First-principles data

The (100) facet of AgCuAs2S2 (space group #31) (slab thickness = 7.8 Å) was studied in DFT-r2SCAN (remark: doubtful: it includes the strain energy of another functional's geometry), where its surface energy equals 0.42 J/m^2. A neutral In vacancy in InGaSe2 (space group #123) (32-atom simulation cell) was studied in DFT-PBEsol, where its avg. 1NN radial relaxation around the defect (+ outward, − inward) equals 0.034 angstrom and its greatest distance moved by any host atom equals 0.054 angstrom. Sc2GaN3 (space group I4/mmm) was studied in DFT-PBEsol, where its E_form equals -1.40 eV/atom. Within optB88-vdW, a neutral Ir-on-Si antisite (5-fold site) in LaIrSi3 (space group #107) (25-atom simulation cell) is found to have a DOS within ~0.4 eV of E_F of 0.351 states/eV per atom. The (010) surface of IrPtSi2 (space group P21/m) (7.1 Å film) was studied in DFT-PBEsol, where its mean nearest-neighbour distance equals 2.345 angstrom, its z_max − z_min of the slab's atomic positions equals 5.344 angstrom and its shortest interatomic distance equals 2.304 angstrom. Within DFT-PBEsol, the (10-10) surface of Mg5In (space group P-62m) (4.8 Å film) is found to have a WF of 3.66 eV. A neutral Se vacancy (site 1 of 4) in TaMoSe4 (space group Cm) (36-atom cell, from the pure elements) was studied in DFT-r2SCAN (remark: doubtful: it includes the strain energy of another functional's geometry), where its formation enthalpy equals 2.74 eV. Within DFT-PBEsol, the (100) facet of In3P2Sb (space group #119) (slab thickness = 6.5 Å) is found to have a surface energy of 0.59 J/m^2.